Calculated properties

According to HSE06 on r2SCAN geometries, an O atom (bonded to 2 In and 1 Ga; 3.90 Å from the defect) (the higher in coupling of 2 such) at interstitial H (charge -1; as H on metal; nearest metals Ga at 1.5 Å, In at 3.0 Å, Ga at 3.2 Å, Ga at 3.4 Å and Ga at 3.5 Å) in low-density a-InGaZnO₄ (ρ = 4.75 g/cm³) (remark: such values missed their lab check; a learned potential made the glass; usually not the lowest form at this charge) has a ¹⁷O C_Q of 3.61 MHz.
At the r²SCAN level, an O atom (bonded to 4 In at 2.11 to 2.26 Å) in amorphous mixed oxide of indium, gallium and zinc in the atomic proportions 10:1:1 (non-defective cell, melt-quench realization 2) (remark: such values missed their lab check; a learned potential made the glass) shows a ¹⁷O C_Q of -2.75 MHz and a ηQ of 0.77.